Simulation summary

- individual Ag atom on the (100) surface of Al: DFT-PBEsol (remark: the same calculation in r2SCAN+rVV10 missed its lab check on barriers) lowest hopping diffusion barrier 0.674 eV, activation energy for adatom exchange with a surface atom 0.400 eV
- zinc-blende GaSb, substitutional Ni impurity at the Ga site (NiGa), net spin moment: 2 μB for charge -1, 1 μB for charge -2: hybrid DFT (HSE06) (remark: from an extrapolated curve; such barriers missed their lab check, and real ones can be far lower) Eb,p (classical, CC diagram, q = -2 before capture) 0.51 eV